{"formula": "a free-standing (001) film of 6 cation layers cut from polar orthorhombic (Pca21) ZrO2", "case": "polar axis c, bare, faces named by its polarization as cut", "xc": "one-shot HSE06 on r²SCAN+rVV10 orbitals and geometries", "remark": "not checked against measurements", "polymorph energy of the bulk from which the slab was cut, measured from the monoclinic (P21/c) bulk [meV per cation]": 62.4}
{"formula": "4H-carborundum", "case": "tungsten at an interstitial site, 4H polytype, charge +1, spin 1/2, about C3v symmetry, nucleus: W with 6 C at 2.19 to 2.31 Å and 6 Si at 2.21 to 2.55 Å, part of the defect and with the most spin", "xc": "HSE", "local spin population from Voronoi analysis [electrons]": 0.532, "integrated s spin density inside the atomic PAW sphere [electrons]": 0.030, "Np↑ − Np↓ in the atom's PAW sphere [electrons]": 0.001, "d contribution to the site's PAW-sphere spin magnetisation [electrons]": 0.485}
{"formula": "bare ruthenium(0001)", "case": "tetrakis(dimethylamido)hafnium adsorbed on a full inhibitor layer of acetylacetone (enol) (bound by Hacac → C5H7O2* + ½ H2; 2.5 per nm²), 1.57 nm² cell", "xc": "rev-vdW-DF2//r²SCAN+rVV10", "remark": "not checked against measurements", "adsorption energy of the intact molecule, negative when bound [eV]": -0.83}
{"formula": "amorphous SiO2 with 4.1 OH/nm²", "case": "reaction Ru(tmm)(CO)3 → Ru(tmm)(CO)2* + CO (Ru(tmm)(CO)3 = tricarbonyl(trimethylenemethane)ruthenium) at a full inhibitor layer of butyltrihydroxysilane (bound by Si(nBu)(OH)3 + H* → SiC4H11O2* + H2O; 2.8 per nm²), less one molecule per cell,, 1.45 nm² cell", "xc": "HSE06-D3(BJ)//r²SCAN+rVV10", "remark": "not checked against measurements; one patch of a glass that a learned potential made; the slab has a lower form", "transition-state energy referenced to the reactants at infinite separation [eV]": 1.16, "activation energy Ea referenced to the adsorbed state [eV]": 1.82, "ETS(inhibited) − ETS(uninhibited), each at its best site [eV]": 0.21, "reaction energy from the separated reactants to the adsorbed products [eV]": 1.05, "overall energy change of reaction from isolated reactants to isolated products [eV]": 1.21}
{"formula": "gaseous MoMe3", "case": "name: trimethylmolybdenum", "xc": "ωB97M-V//ωB97X-D3(BJ)", "remark": "a ground state's spin is unsure", "Mo 4d weight in the excess-electron MO of the relaxed anion [%]": 59, "C 2p weight in the excess-electron MO of the relaxed anion [%]": 21, "Mo 5s weight in the excess-electron MO of the relaxed anion [%]": 10, "H 1s weight in the excess-electron MO of the relaxed anion [%]": 5, "r.m.s. radius of the attached electron's orbital in the geometry-optimised anion [Å]": 1.8}
{"formula": "layered hexagonal (held flat) AlN with Mg on 8.33% of the cation sites and Hf on 8.33% of the cation sites", "case": "stress-free, one quasi-random Al40Mg4Hf4N48 cell", "xc": "r²SCAN+rVV10", "remark": "not checked against measurements", "energy referenced to the wurtzite polymorph [meV per formula unit]": 145.3}
{"formula": "rutile TiO2 with 2 Al for Ti and 1 O vacancy in 16 formula units", "case": "lowest arrangement found, (100) film at 0% biaxial strain, space group Fmm2", "xc": "r²SCAN+rVV10", "remark": "not checked against measurements; functionals give different space groups", "strain energy relative to the unstrained cell [meV per formula unit]": 0.0, "average in-plane stress σ_avg (> 0 for tension) [GPa]": 0.0}
{"formula": "non-crystalline In-Zn oxide of metal composition In:Zn = 1:3", "case": "Zn atom (bonded to 4 O; to 5 O without the defect; 2.69 Å from the defect) at interstitial H (charge -1; as a hydroxyl; nearest metals Zn at 2.2 Å, Zn at 2.3 Å, In at 2.5 Å, In at 2.6 Å and In at 2.6 Å)", "xc": "HSE06 on r²SCAN geometries", "remark": "such values missed their lab check; a learned potential made the glass; it may ionize in a larger cell; metals trap two of the electrons, and in HSE06 such forms are almost never as stable as charge +1; includes a lasting rearrangement of the glass", "⁶⁷Zn quadrupole coupling C_Q (eQV_zz/h) [MHz]": -10.3}
{"formula": "amorphous 2:1:3 indium-gallium-zinc oxide", "case": "O vacancy (charge +1; the missing O was bonded to 1 Ga and 2 Zn; nearest metals Ga at 1.7 Å, Zn at 2.0 Å, Zn at 2.1 Å, Zn at 3.0 Å and Ga at 3.5 Å)", "xc": "HSE", "remark": "not checked against measurements; a learned potential made the glass", "Eq − ½(E_(q−1) + E_(q+1)) (> 0: charge state q never stable) [eV]": 0.61}
{"formula": "gaseous WBr2⁺", "case": "quartet, cation of: tungsten dibromide", "xc": "ωB97X-D3(BJ)", "Hirshfeld charge of the tungsten atom [e]": 0.71, "q_Hirshfeld per Br atom [e]": 0.15, "Hirshfeld atomic spin population of tungsten": 2.97, "Hirshfeld spin on each Br": 0.01}
{"formula": "baddeleyite-type hafnium(IV) oxide", "case": "oxygen-site carbon, on the O site with 3 Hf neighbours at a mean 2.08 Å, net spin 0 μB at charge +2 and 1 μB at charge +1, in a metastable form at charge +2", "xc": "r²SCAN + one-dimensional multiphonon theory with HSE06 coupling", "remark": "one charge is never the lowest (negative U); the spin is unsure; a lower electronic state was found; the host also self-traps holes; such values missed their lab check badly, and real capture can be far faster", "direct nonradiative multiphonon hole capture cross section at T = 300 K, initial charge state +1 [cm²]": 2.8e-19}
{"formula": "an extra Co atom in amorphous Si2N2O", "case": "charge +2, Fermi level at mid-gap, mean over cells' lowest sites", "xc": "r²SCAN", "remark": "not checked against measurements; a learned potential made the glass; the guest binds to a flaw of the glass in some cells; the glass settled further in some cells", "dissolution energy relative to bulk Co [eV]": 3.50, "solution energy relative to an isolated Co atom [eV]": -1.13}